{"compound": "2 added H at a regular Ge-Ge bond near the nitridated GeO2/Ge(001) interface", "system": "Ge side of interface 2, d = 1.1 Å", "method": "HSE", "remark": "one site in one model; one charge is only metastable; this method missed its lab check", "transition level above valence band of Ge (+1/0) [eV]": -0.27}
{"compound": "single Ge vacancy in the near-interface region of HfO2 on (001)-oriented Ge", "system": "HfO2/Ge(001) interface 1 at the upper face of the Ge, 1.8 Å deep in Ge, site with Ge coordination number 4", "method": "TASK", "remark": "one site in one model; one charge is only metastable; the defect moves or rebonds away from this site; includes a wider rearrangement of the stack; not converged with the cell's size; the same calculation in HSE06 missed its lab check", "transition level above valence band of Ge (+2/+1) [eV]": 1.12, "transition level above valence band of Ge (+2/-2) [eV]": 0.82}